Relaxed structures from a DFT study of B on Si's site near the interface of Si4O5N2 on Si(001)

They can include metastable forms and reference structures, such as a clean host or a free molecule. Learned potentials proposed many of the starting structures, and made any amorphous part.

A periodic cell (BH6N22O54Si153, charge -1), relaxed in r2SCAN:
236
Lattice="11.5491 0 0 0 11.5491 0 -0.5436 -0.5228 28.8671" pbc="T T T"
Si 1.878 3.5 0.066
O 10.922 7.177 0.147
O 0.379 11.297 0.308
O 3.272 11.306 0.33
Si 9.451 3.779 0.417
Si 10.291 11.377 0.549
O 4.973 6.043 0.58
Si 4.917 11.25 0.61
Si 5.034 3.286 0.705
Si 4.51 7.588 0.663
O 1.678 4.876 0.937
Si 9.491 7.398 0.982
Si 2.233 7.848 1.067
Si 1.82 11.43 1.14
Si 9.554 1.787 1.788
O 5.513 8.065 1.861
Si 1.747 1.984 2.029
Si 5.329 5.214 1.988
Si 9.557 9.534 1.966
Si 5.43 1.5 2.071
Si 9.362 5.449 2.157
Si 1.69 5.89 2.19
Si 5.522 9.668 2.282
Si 1.808 9.592 2.486
Si 7.543 1.742 3.205
Si 7.334 5.572 3.32
Si 11.35 1.897 3.358
Si 7.607 9.642 3.376
Si 3.592 1.799 3.504
Si 11.293 5.651 3.498
Si 3.602 5.627 3.552
Si 11.306 9.498 3.559
Si 3.708 9.626 3.78
Si 7.458 3.659 4.697
Si 7.467 7.584 4.66
Si 7.551 -0.042 4.776
Si 11.328 -0.035 4.779
Si 11.351 3.73 4.84
Si 3.653 3.705 4.887
Si 3.683 7.568 4.908
Si 11.296 7.561 4.878
Si 3.607 0.005 5.009
Si 9.38 3.72 6.138
Si 1.645 -0.078 6.236
Si 5.626 -0.067 6.188
Si 9.435 -0.06 6.177
Si 1.713 3.705 6.226
Si 5.607 3.687 6.186
Si 1.708 7.566 6.205
Si 5.635 7.581 6.185
Si 9.341 7.568 6.157
Si 5.624 5.64 7.538
Si 9.389 5.645 7.532
Si 1.687 9.515 7.533
Si 5.597 9.527 7.526
Si 9.397 9.525 7.507
Si 1.699 1.807 7.608
Si 5.611 1.799 7.588
Si 9.419 1.827 7.567
Si 1.724 5.646 7.577
Si 3.661 1.774 8.914
Si 7.512 1.789 8.95
Si 3.679 5.65 8.912
Si 7.507 5.645 8.944
Si 11.329 5.649 8.919
Si 3.633 9.521 8.86
Si 7.503 9.534 8.911
Si 11.327 9.514 8.892
Si 11.338 1.801 8.951
Si 3.646 7.619 10.246
Si 3.647 -0.148 10.28
Si 7.503 -0.129 10.33
Si 11.353 -0.14 10.309
Si -0.193 3.715 10.293
Si 3.671 3.694 10.26
Si 7.504 3.706 10.286
Si -0.192 7.609 10.261
Si 7.51 7.608 10.267
Si 1.757 3.673 11.635
Si 5.581 3.7 11.638
Si 9.424 3.661 11.623
Si 1.732 7.579 11.649
Si 9.446 7.625 11.62
Si 5.568 7.676 11.607
Si 1.749 -0.158 11.683
Si 5.547 -0.142 11.671
Si 9.441 -0.138 11.687
Si 9.471 5.633 12.842
Si 5.527 5.712 12.851
Si 5.553 1.771 13.028
Si 1.749 5.603 12.961
Si 1.74 1.766 13.06
Si 9.436 1.774 13.062
Si 1.79 9.477 13.084
Si 5.607 9.535 13.115
Si 9.441 9.506 13.077
Si 7.507 5.784 14.046
Si -0.219 5.455 14.248
Si 3.687 5.68 14.317
Si -0.187 1.715 14.445
Si 7.476 1.727 14.39
Si 3.665 1.816 14.448
Si -0.163 9.434 14.414
Si 3.705 9.462 14.532
Si 7.553 9.627 14.521
Si 7.328 3.864 15.288
Si -0.126 7.372 15.539
Si 7.53 7.551 15.603
Si -0.188 -0.221 15.834
Si 3.733 -0.102 15.827
Si -0.257 3.622 15.83
Si 3.616 3.812 15.759
Si 3.735 7.475 15.885
Si 7.634 -0.017 16.067
Si 9.076 3.855 16.74
Si 5.634 4.436 16.818
Si 9.489 7.077 16.788
Si 1.685 6.88 16.94
Si 1.75 0.159 17.05
Si 5.785 6.792 16.962
H 1.738 1.657 17.076
Si 1.705 4.366 17.078
Si 5.594 -0.057 17.307
N 9.293 5.418 17.413
Si 9.69 -0.033 17.527
O 8.324 2.746 17.766
O 1.374 7.846 18.241
O 5.384 10.091 18.204
N 5.677 1.33 18.419
O 6.069 3.934 18.36
N 9.78 7.611 18.428
O 6.297 6.961 18.517
O 9.492 10.214 18.48
O 10.233 1.112 18.608
Si 6.934 2.577 18.613
O 1.981 3.678 18.552
Si 9.709 5.98 18.956
Si 1.859 -0.082 19.389
Si 9.402 8.912 19.441
O 11.147 5.415 19.453
N 3.584 -0.125 19.603
O 3.436 8.643 19.561
Si 4.45 9.917 19.55
Si 1.826 8.351 19.705
Si 4.57 1.3 19.779
Si 7.151 7.03 19.901
N 1.062 1.455 19.982
Si 1.938 3.009 20.037
N 7.815 8.634 20.03
Si 10.885 1.293 20.111
O 7.463 2.277 20.105
N 8.49 5.876 20.128
N 1.213 9.963 20.093
N 3.506 2.494 20.56
O 1.375 7.068 20.679
O 7.595 -0.334 20.833
Si 0.452 5.671 20.821
O 10.394 8.982 20.772
O 5.434 9.688 20.812
O 10.623 -0.057 20.945
H 6.145 6.802 20.937
O 10.214 2.451 21.032
O 1.337 4.266 20.972
Si 7.037 9.716 21.09
Si -0.085 10.145 21.221
N 5.41 1.141 21.321
Si 7.098 1.163 21.251
Si 9.018 5.6 21.744
N 10.749 5.845 22.017
H 2.941 0.463 22.051
Si 3.911 1.561 22.051
O 8.652 4.112 22.263
Si 9.305 2.638 22.4
O 8.031 1.619 22.492
O 8.086 6.661 22.541
O 7.328 9.237 22.619
O 0.531 10.304 22.715
Si 7.233 7.777 23.331
O 5.639 7.41 23.364
O 3.987 1.968 23.617
O 10.176 2.455 23.742
Si 10.957 6.153 23.709
H 1.143 4.632 23.754
O 10.783 7.741 24.03
Si 1.007 10.822 24.212
O 2.544 -0.178 24.329
H 7.062 4.361 24.299
N 0.842 5.439 24.287
O 9.641 5.519 24.434
O 3.215 8.038 24.355
O 0.096 0.52 24.669
Si 4.708 7.488 24.691
Si 3.61 0.934 24.861
N 7.842 7.707 24.927
Si 10.597 1.681 25.132
N 7.106 4.926 25.134
N 0.871 9.408 25.172
Si 8.39 6.034 25.322
O 4.95 0.19 25.378
O 4.617 6.008 25.373
Si 10.898 8.666 25.373
O 9.803 9.844 25.522
Si 2.179 8.398 25.577
O 9.298 0.89 25.727
N 5.386 8.605 25.813
O 3.042 1.859 26.041
Si 1.307 5.428 25.965
Si 7.072 8.8 26.037
N 7.294 10.523 26.037
Si 5.742 5.109 26.148
O -0.33 2.693 26.194
O 2.516 4.383 26.208
O 1.801 6.964 26.232
Si 8.924 10.976 26.303
Si 5.938 -0.119 26.648
N 5.12 3.619 26.724
O 10.88 7.711 26.669
O 2.945 9.29 26.678
Si 3.421 3.221 26.867
N 8.861 6.045 26.949
N 0.026 5.038 27.038
Si 4.457 9.072 27.168
O 6.458 1.262 27.309
B -0.269 3.521 27.392
O 6.293 5.965 27.429
Si 10.486 6.298 27.421
O 7.462 8.319 27.544
Si 6.089 2.741 27.914
Si 7.636 6.732 27.94
N 5.075 10.52 27.87
O 9.172 10.93 27.905
O 10.113 3.415 28.249
O 4.428 7.866 28.223
O 7.506 3.37 28.412
N 3.068 2.898 28.527
H 1.097 7.501 28.598

A periodic cell (BH6N22O54Si153, charge -1), relaxed in HSE06:
236
Lattice="11.5491 0 0 0 11.5491 0 -0.5436 -0.5228 28.8671" pbc="T T T"
O 10.907 7.247 0.152
O 0.389 11.324 0.318
O 3.296 11.312 0.342
Si 9.414 3.835 0.419
Si 2.12 3.613 0.547
Si 10.299 11.401 0.527
O 5.142 6.033 0.614
Si 4.937 11.247 0.62
Si 4.563 7.539 0.679
Si 5.161 3.298 0.801
Si 9.476 7.425 0.984
Si 2.259 7.599 1.022
Si 1.837 11.362 1.13
Si 9.587 1.81 1.776
O 5.525 8.068 1.884
Si 5.457 5.229 2.043
Si 1.787 5.531 2.011
Si 9.56 9.555 1.963
Si 5.478 1.469 2.112
Si 1.821 1.874 2.173
Si 9.391 5.468 2.164
Si 5.528 9.666 2.295
Si 1.817 9.434 2.39
Si 7.594 1.726 3.225
Si 11.358 1.86 3.391
Si 7.41 5.58 3.383
Si 11.393 5.558 3.405
Si 7.622 9.641 3.383
Si 3.633 5.565 3.502
Si 11.337 9.45 3.522
Si 3.676 1.739 3.591
Si 3.685 9.575 3.749
Si 7.498 3.64 4.717
Si 7.504 7.59 4.683
Si 7.585 -0.059 4.792
Si 11.378 3.703 4.842
Si 11.352 7.487 4.806
Si 11.361 11.454 4.772
Si 3.694 3.686 4.902
Si 3.696 7.514 4.871
Si 3.631 -0.077 5.036
Si 9.415 3.698 6.149
Si 9.404 7.528 6.128
Si 1.662 -0.109 6.246
Si 5.657 -0.113 6.198
Si 9.473 -0.102 6.179
Si 1.742 3.683 6.226
Si 5.643 3.67 6.2
Si 1.732 7.531 6.182
Si 5.646 7.55 6.17
Si 5.648 5.623 7.542
Si 9.417 5.625 7.532
Si 1.707 9.477 7.525
Si 5.619 9.486 7.529
Si 9.441 9.48 7.497
Si 1.721 1.783 7.607
Si 5.627 1.768 7.584
Si 9.453 1.794 7.563
Si 1.745 5.626 7.572
Si 3.679 1.754 8.914
Si 7.536 1.762 8.938
Si 3.699 5.633 8.909
Si 7.532 5.63 8.943
Si 11.352 5.632 8.919
Si 3.651 9.498 8.857
Si 7.535 9.494 8.898
Si 11.355 9.489 8.894
Si 11.362 1.781 8.954
Si 3.661 7.6 10.246
Si -0.175 -0.16 10.307
Si 3.661 -0.168 10.277
Si 7.524 -0.158 10.316
Si -0.175 3.698 10.29
Si 3.686 3.678 10.256
Si 7.522 3.683 10.274
Si -0.175 7.59 10.264
Si 7.53 7.587 10.271
Si 9.438 3.647 11.616
Si 1.771 3.663 11.632
Si 5.598 3.685 11.627
Si 1.747 7.566 11.649
Si 9.463 7.612 11.623
Si 5.582 7.664 11.604
Si 1.764 -0.17 11.684
Si 5.565 -0.159 11.661
Si 9.457 -0.153 11.681
Si 9.485 5.62 12.838
Si 5.537 5.698 12.841
Si 5.563 1.759 13.019
Si 1.757 5.594 12.959
Si 1.747 1.759 13.056
Si 9.445 1.763 13.056
Si 1.801 9.465 13.082
Si 5.616 9.525 13.112
Si 9.449 9.497 13.077
Si 7.516 5.778 14.033
Si -0.21 5.449 14.25
Si 3.696 5.676 14.307
Si -0.181 1.716 14.443
Si 7.482 1.724 14.384
Si 3.672 1.813 14.439
Si -0.154 9.427 14.409
Si 3.712 9.459 14.53
Si 7.557 9.628 14.519
Si 7.334 3.864 15.281
Si -0.123 7.368 15.54
Si 7.536 7.543 15.585
Si 3.612 3.813 15.746
Si -0.187 -0.224 15.821
Si 3.726 -0.099 15.823
Si -0.262 3.624 15.833
Si 3.741 7.468 15.875
Si 7.62 -0.011 16.068
Si 9.066 3.864 16.751
Si 5.628 4.444 16.796
Si 9.486 7.077 16.787
Si 1.691 6.882 16.94
Si 1.743 0.176 17.044
H 1.729 1.676 17.041
Si 5.792 6.795 16.95
Si 1.706 4.371 17.072
Si 5.569 -0.037 17.32
N 9.292 5.426 17.424
Si 9.681 -0.03 17.502
O 8.294 2.755 17.763
O 1.39 7.846 18.241
O 5.35 10.116 18.211
O 6.041 3.943 18.338
N 5.643 1.345 18.432
N 9.759 7.632 18.421
O 1.979 3.695 18.55
O 6.308 6.977 18.5
O 9.48 10.228 18.461
O 10.23 1.121 18.568
Si 6.901 2.591 18.607
Si 9.696 6.007 18.964
Si 1.841 -0.057 19.388
Si 9.39 8.938 19.435
O 11.13 5.453 19.469
N 3.56 -0.1 19.618
O 3.418 8.671 19.577
Si 4.426 9.944 19.562
Si 1.812 8.371 19.708
Si 4.54 1.323 19.802
Si 7.145 7.064 19.893
N 1.042 1.481 19.964
Si 1.918 3.035 20.037
N 7.802 8.67 20.025
Si 10.865 1.314 20.075
O 7.416 2.301 20.101
N 8.481 5.919 20.136
N 1.196 9.986 20.092
N 3.477 2.516 20.578
O 1.358 7.096 20.686
O 7.558 -0.304 20.838
Si 0.436 5.701 20.835
O 10.383 9.021 20.765
O 5.415 9.712 20.812
O 10.605 -0.029 20.912
H 6.126 6.841 20.921
O 10.167 2.47 20.974
O 1.316 4.292 20.965
Si 7.016 9.742 21.089
Si 7.057 1.19 21.25
Si -0.099 10.186 21.221
N 5.374 1.173 21.343
Si 9.005 5.638 21.753
N 10.738 5.877 22.034
H 2.919 0.495 22.085
Si 3.881 1.6 22.082
O 8.638 4.141 22.233
Si 9.272 2.661 22.347
O 7.992 1.658 22.476
O 8.055 6.687 22.54
O 7.301 9.256 22.614
O 0.504 10.392 22.717
Si 7.201 7.802 23.329
O 5.61 7.436 23.367
O 3.946 2.026 23.648
O 10.154 2.447 23.665
Si 10.945 6.157 23.734
H 1.059 4.567 23.809
O 10.805 7.741 24.08
Si 0.97 10.904 24.227
H 7.057 4.356 24.344
N 0.825 5.418 24.303
O 2.494 -0.073 24.373
O 9.598 5.548 24.419
O 3.205 8.078 24.353
O 0.053 0.584 24.711
Si 4.687 7.51 24.698
Si 3.573 1.019 24.919
N 7.806 7.736 24.924
Si 10.516 1.742 25.1
N 7.084 4.948 25.159
N 0.859 9.472 25.163
Si 8.362 6.071 25.322
O 4.905 0.237 25.405
O 4.6 6.031 25.379
Si 10.893 8.718 25.384
O 9.777 9.882 25.486
Si 2.16 8.448 25.562
O 9.233 0.918 25.687
N 5.361 8.62 25.828
Si 1.276 5.466 25.985
Si 7.045 8.827 26.042
N 7.267 10.548 26.037
O 3.047 1.928 26.137
O 11.005 2.86 26.102
Si 5.721 5.139 26.169
O 1.75 7.016 26.185
O 2.496 4.458 26.336
Si 8.901 11.006 26.28
Si 5.913 -0.096 26.65
O 10.863 7.827 26.72
O 2.929 9.3 26.69
N 5.09 3.667 26.791
N 8.848 6.131 26.939
Si 3.384 3.285 26.995
N -0.025 5.135 27.029
Si 4.438 9.081 27.184
O 6.439 1.284 27.306
B -0.39 3.616 27.358
O 6.284 6.022 27.421
Si 10.464 6.392 27.42
O 7.437 8.367 27.552
Si 6.078 2.755 27.92
Si 7.623 6.783 27.936
N 5.071 10.53 27.877
O 9.193 10.96 27.879
O 0.668 2.968 28.112
O 9.976 3.595 28.197
O 4.402 7.896 28.263
O 7.462 3.398 28.446
H 1.199 7.321 28.534
N 3.16 2.999 28.709

A periodic cell (BH6N22O54Si153, net moment 1 μB), relaxed in HSE06:
236
Lattice="11.5491 0 0 0 11.5491 0 -0.5436 -0.5228 28.8671" pbc="T T T"
O 10.906 7.242 0.152
O 0.386 11.327 0.341
Si 9.408 3.838 0.41
O 3.297 11.318 0.369
Si 2.12 3.607 0.534
Si 10.293 11.404 0.524
O 5.145 6.03 0.621
Si 4.942 11.256 0.614
Si 4.569 7.539 0.677
Si 5.16 3.293 0.789
Si 9.473 7.423 0.974
Si 2.263 7.594 1.015
Si 1.835 11.364 1.138
Si 9.581 1.815 1.783
O 5.529 8.073 1.883
Si 5.46 5.225 2.046
Si 1.786 5.528 2.024
Si 9.552 9.551 1.965
Si 5.485 1.476 2.124
Si 1.817 1.883 2.195
Si 9.39 5.469 2.165
Si 5.531 9.665 2.307
Si 1.814 9.418 2.401
Si 7.597 1.728 3.234
Si 11.35 1.864 3.395
Si 7.413 5.575 3.386
Si 11.389 5.552 3.404
Si 7.623 9.643 3.392
Si 3.634 5.553 3.503
Si 11.328 9.458 3.52
Si 3.68 1.737 3.594
Si 3.68 9.574 3.753
Si 7.498 3.641 4.726
Si 7.505 7.588 4.685
Si 7.587 -0.059 4.801
Si 11.355 7.486 4.806
Si 11.36 11.454 4.781
Si 3.693 3.684 4.915
Si 11.375 3.707 4.854
Si 3.699 7.506 4.875
Si 3.635 -0.083 5.045
Si 9.404 7.53 6.128
Si 1.66 -0.107 6.25
Si 5.66 -0.113 6.204
Si 9.472 -0.099 6.187
Si 1.741 3.681 6.232
Si 5.645 3.667 6.207
Si 9.413 3.697 6.157
Si 1.732 7.531 6.181
Si 5.649 7.549 6.171
Si 5.644 5.623 7.544
Si 9.419 5.627 7.533
Si 1.712 9.476 7.527
Si 5.62 9.485 7.532
Si 9.445 9.48 7.498
Si 1.722 1.783 7.614
Si 5.626 1.768 7.591
Si 9.454 1.795 7.57
Si 1.745 5.626 7.575
Si 3.68 1.754 8.918
Si 7.537 1.761 8.942
Si 3.699 5.635 8.912
Si 7.533 5.633 8.942
Si 11.352 5.635 8.921
Si 3.654 9.497 8.859
Si 7.538 9.494 8.899
Si 11.356 9.489 8.894
Si 11.362 1.781 8.959
Si 3.661 7.6 10.247
Si -0.171 -0.161 10.308
Si 3.662 -0.169 10.279
Si 7.526 -0.159 10.316
Si -0.173 3.7 10.291
Si 3.684 3.679 10.257
Si 7.521 3.686 10.272
Si -0.172 7.591 10.265
Si 7.531 7.586 10.271
Si 9.439 3.649 11.614
Si 1.772 3.664 11.634
Si 5.598 3.687 11.627
Si 9.464 7.614 11.622
Si 5.583 7.666 11.605
Si 1.765 -0.17 11.686
Si 5.567 -0.159 11.661
Si 9.459 -0.153 11.68
Si 1.748 7.567 11.651
Si 9.486 5.621 12.836
Si 5.536 5.699 12.841
Si 5.564 1.761 13.017
Si 1.757 5.595 12.959
Si 1.748 1.759 13.056
Si 9.447 1.764 13.053
Si 1.803 9.466 13.084
Si 5.617 9.525 13.112
Si 9.451 9.498 13.076
Si 7.517 5.78 14.032
Si -0.21 5.449 14.25
Si 3.696 5.677 14.308
Si -0.18 1.716 14.442
Si 7.484 1.725 14.383
Si 3.673 1.814 14.439
Si -0.154 9.428 14.41
Si 3.713 9.461 14.531
Si 7.558 9.629 14.519
Si 7.334 3.865 15.278
Si -0.122 7.368 15.54
Si 7.536 7.544 15.583
Si 3.613 3.814 15.744
Si -0.186 -0.223 15.82
Si 3.726 -0.098 15.823
Si -0.261 3.624 15.832
Si 3.741 7.47 15.875
Si 7.621 -0.01 16.067
Si 9.066 3.864 16.751
Si 5.63 4.445 16.794
Si 9.486 7.077 16.787
Si 1.691 6.883 16.941
Si 1.743 0.177 17.044
H 1.728 1.677 17.035
Si 5.793 6.797 16.95
Si 1.707 4.372 17.073
Si 5.57 -0.035 17.321
N 9.292 5.426 17.422
Si 9.683 -0.029 17.503
O 8.293 2.753 17.758
O 1.389 7.849 18.239
O 5.35 10.116 18.208
O 6.043 3.943 18.333
N 5.644 1.347 18.43
N 9.758 7.632 18.419
O 1.979 3.695 18.547
O 6.308 6.978 18.497
O 9.479 10.226 18.456
O 10.231 1.122 18.566
Si 6.902 2.591 18.607
Si 9.695 6.007 18.963
Si 1.842 -0.057 19.39
Si 9.39 8.938 19.434
O 11.13 5.452 19.466
N 3.561 -0.099 19.614
O 3.418 8.671 19.573
Si 4.426 9.944 19.56
Si 1.812 8.372 19.707
Si 4.54 1.324 19.801
Si 7.144 7.065 19.893
N 1.042 1.482 19.962
Si 1.919 3.035 20.036
N 7.802 8.67 20.023
Si 10.866 1.315 20.074
O 7.417 2.301 20.1
N 8.48 5.92 20.135
N 1.198 9.987 20.093
N 3.478 2.518 20.577
O 1.357 7.096 20.683
O 7.558 -0.304 20.837
Si 0.436 5.702 20.831
O 10.383 9.02 20.762
O 5.415 9.713 20.81
O 10.606 -0.029 20.911
H 6.125 6.842 20.92
O 10.168 2.471 20.972
O 1.317 4.293 20.963
Si 7.015 9.743 21.086
Si 7.058 1.19 21.249
Si -0.1 10.185 21.219
N 5.374 1.174 21.342
Si 9.005 5.637 21.75
N 10.738 5.877 22.032
H 2.918 0.497 22.084
Si 3.881 1.601 22.08
O 8.639 4.142 22.234
Si 9.272 2.66 22.344
O 7.993 1.658 22.475
O 8.056 6.684 22.544
O 7.3 9.256 22.613
O 0.5 10.389 22.718
Si 7.201 7.801 23.325
O 5.609 7.436 23.369
O 3.946 2.024 23.649
O 10.155 2.446 23.663
Si 10.945 6.156 23.729
H 1.085 4.586 23.794
O 10.802 7.739 24.082
Si 0.967 10.901 24.225
H 7.051 4.36 24.34
N 0.826 5.421 24.303
O 2.493 -0.079 24.375
O 9.603 5.545 24.424
O 3.202 8.081 24.359
O 0.053 0.583 24.716
Si 4.685 7.512 24.695
Si 3.572 1.014 24.913
N 7.804 7.735 24.924
Si 10.516 1.741 25.095
N 7.083 4.947 25.159
N 0.856 9.472 25.167
Si 8.362 6.07 25.316
O 4.903 0.235 25.407
O 4.596 6.034 25.382
Si 10.891 8.716 25.383
O 9.775 9.879 25.489
Si 2.156 8.447 25.566
O 9.233 0.92 25.69
N 5.36 8.622 25.829
Si 1.274 5.467 25.982
Si 7.046 8.826 26.039
N 7.268 10.547 26.041
O 3.048 1.921 26.139
O 11.005 2.859 26.101
Si 5.72 5.143 26.164
O 1.749 7.015 26.195
O 2.492 4.456 26.341
Si 8.902 11.008 26.275
Si 5.915 -0.096 26.644
O 10.861 7.827 26.723
O 2.924 9.297 26.701
N 5.088 3.669 26.788
N 8.845 6.128 26.937
Si 3.385 3.282 26.981
N -0.026 5.132 27.03
Si 4.436 9.082 27.181
O 6.442 1.283 27.306
B -0.396 3.616 27.347
O 6.279 6.018 27.425
Si 10.461 6.391 27.415
O 7.434 8.367 27.553
Si 6.078 2.754 27.907
Si 7.62 6.782 27.928
N 5.068 10.533 27.879
O 9.197 10.964 27.879
O 0.657 2.963 28.117
O 9.969 3.593 28.192
O 4.407 7.904 28.272
O 7.453 3.401 28.452
H 1.193 7.322 28.533
N 3.158 2.994 28.707
